DFT results

According to DFT-r2SCAN, the migration of a lattice Mo atom into a neighboring V_Mo site in AlMo$_{3}$ in #223 (jump vector (-0.25, 0.5, -0.25) in fractional coordinates, jump length 3.03 Å) (remark: not checked against measurements) has a migration energy E$_{m}$ of 3.50 eV.
According to DFT-PBEsol, the jump of one host Cu atom into a neighboring Cu vacancy in CuAl in C2/m (2.54 Å jump with fractional vector 0.26, 0, 0.24, from the 2a Cu site to the 4i Cu site whose nearest neighbor is Al at 2.38 Å, cell with β = 125°) (remark: not checked against measurements) has a migration energy E$_{m}$ of 1.61 eV and an energy barrier for the reverse jump of 1.47 eV.
At the RPBE level, the jump of one solute Ni atom into a neighboring Ru vacancy in Ru in P63/mmc (2.7 Å jump with fractional vector 1, 1, 0) (remark: not checked against measurements) shows a migration energy E$_{m}$ of 1.41 eV.
According to RPBE, the jump of one solute Ge atom into a neighboring Ir vacancy in Ir in Fm-3m (2.72 Å jump with fractional vector 0, 0.5, 0.5) (remark: not checked against measurements) has a migration energy E$_{m}$ of 0.16 eV.
According to RPBE, the jump of one host Al atom into a neighboring Al vacancy in IrAl in Pm-3m (2.99 Å jump with fractional vector 1, 0, 0) (remark: not checked against measurements) has a migration energy E$_{m}$ of 2.16 eV.
At the RPBE level, the migration of a lattice Zr atom into a neighboring V_Zr site in SiZr in #63 (jump vector (-0.5, -0.21, -0.5) in fractional coordinates, jump length 3.38 Å) (remark: not checked against measurements) shows a migration energy E$_{m}$ of 3.15 eV.
At the RPBE level, the exchange of a solute Mo atom with a neighboring Au vacancy in Au in #225 (jump vector (0, 0.5, 0.5) in fractional coordinates, jump length 2.92 Å) (remark: not checked against measurements; sensitive to the k-points; not relaxed in its magnetic state; may depend on the cell's size) shows a migration energy E$_{m}$ of 0.96 eV.
At the RPBE level, the jump of one solute Mg atom into a neighboring Ag vacancy in Ag in Fm-3m (2.9 Å jump with fractional vector 0, 0.5, 0.5) (remark: not checked against measurements) shows a migration energy E$_{m}$ of 0.39 eV.
According to DFT-r2SCAN, the exchange of a solute Co atom with a neighboring Ta vacancy in Ta in #229 (jump vector (0.5, 0.5, 0.5) in fractional coordinates, jump length 2.86 Å) (remark: not checked against measurements) has a migration energy E$_{m}$ of 1.03 eV.
At the RPBE level, the exchange of a solute Pd atom with a neighboring Nb vacancy in Nb in #229 (jump vector (0.5, 0.5, 0.5) in fractional coordinates, jump length 2.86 Å) (remark: not checked against measurements) shows a migration energy E$_{m}$ of 1.01 eV.
According to RPBE, the migration of a lattice Si atom into a neighboring V_Si site in HfSi in #62 (jump vector (0, 1, 0) in fractional coordinates, jump length 3.77 Å) (remark: not checked against measurements) has a migration energy E$_{m}$ of 4.55 eV.
At the DFT-PBEsol level, the migration of a lattice Al atom into a neighboring V_Al site in AlCu$_{3}$ in #59 (initial and final sites 4.19 Å apart, fractional Δr = (-1, 0, 0), lattice parameter a smaller than b) (remark: not checked against measurements) shows a migration energy E$_{m}$ of 4.04 eV.